Simulation summary

formula	system	method	remark	result
amorphous Si$_2$N$_2$O network	reaction Si-N + H2S → Si-SH + H-N of one molecule with one Si-N bond, bond of 1.87 Å with low transition-state and product energies, the attacked Si with 1 O and 3 N, the leaving N in 3-fold Si coordination at 89° and 153° to the bond	r2SCAN+rVV10	a learned potential made the glass	zero-point correction to the energy of the molecule beside the bond before it reacts (relative to the free gas and the empty glass) 0.12 eV; zero-point correction to the reaction energy (from the free gas and the empty glass) 0.21 eV
amorphous InGaZnO4	reaction In-O + NH3 → In-NH2 + H-O of one molecule with one In-O bond, at one 2.09 Å bond picked for a low transition state, with the attacked In bonded to 5 O, and the leaving O to 1 Zn and 2 In at angles of 93° and 132° to the bond	r2SCAN+rVV10	a learned potential made the glass; other bonds change too; includes a lasting rearrangement of the glass	zero-point correction to the energy of the molecule beside the bond before it reacts (relative to the free gas and the empty glass) 0.16 eV; zero-point correction to the reaction energy (from the free gas and the empty glass) 0.12 eV
amorphous Si$_{36}$F$_8$O$_{68}$ representing fluorosilicate glass (SiOF) with 7 at.% F	reaction Si-F + H2S → Si-SH + HF of one molecule with one Si-F bond, one representative site, reacting bond 1.58 Å, attacked Si coordinated by F (1.58 Å) and 3 O (1.60, 1.60, 1.62 Å), leaving F by 1 Si	r2SCAN+rVV10	the glass is a bond-switching model	zero-point correction to the energy of the molecule beside the bond before it reacts (relative to the free gas and the empty glass) 0.05 eV; zero-point correction to the transition-state energy (relative to the free gas and the empty glass) -0.01 eV; zero-point correction to the reaction energy (from the free gas and the empty glass, with the by-product removed to the gas) 0.03 eV
Si$_{32}$C$_{16}$O$_{48}$H$_{32}$ model of organosilicate glass (SiCOH) in which one bridge in four is CH$_2$	reaction Si-C + CH3OH → Si-OCH3 + H-C of one molecule with one Si-C bond, one bond chosen for a low TS, 1.86 Å long, coordination 3 O + 1 C at the attacked Si and 2 H + 2 Si at the leaving C, angles to the bond at that C 110°, 110°, 112°	r2SCAN+rVV10	the glass is a bond-switching model	zero-point correction to the energy of the molecule beside the bond before it reacts (relative to the free gas and the empty glass) 0.07 eV; zero-point correction to the transition-state energy (relative to the free gas and the empty glass) -0.08 eV; zero-point correction to the reaction energy (from the free gas and the empty glass) 0.08 eV